{"compound": "MgCdTi₂O₆(0001) surface", "space_group": "R3", "method": "r²SCAN", "surface energy [J/m^2]": 1.01}
{"compound": "wurtzite AlN(21-30) surface", "space_group": "P6₃mc", "method": "r2SCAN+rVV10", "surface energy [J/m^2]": 2.74}
{"compound": "Ho₃O₄Cl(001) surface", "space_group": "Cmcm", "method": "r2SCAN+rVV10", "remark": "may be polar", "surface energy [J/m^2]": 1.47}
{"compound": "SbAsS3", "space_group": "Pnma", "system": "(301) surface", "method": "r2SCAN+rVV10", "surface energy [J/m^2]": 0.28}
{"compound": "Ti₂VO₄(111) surface", "space_group": "Fdd2", "method": "r²SCAN", "surface energy [J/m^2]": 1.42}
{"compound": "GaSnO₃(0001) surface", "space_group": "P-31m", "method": "PBEsol", "surface energy [J/m^2]": 0.82}
{"compound": "NdVGe₃(11-20) surface", "space_group": "P6₃/mmc", "method": "r²SCAN", "surface energy [J/m^2]": 1.23}
{"compound": "Li₂CaSiO₄(001) surface", "space_group": "I-42m", "method": "r²SCAN", "surface energy [J/m^2]": 1.03}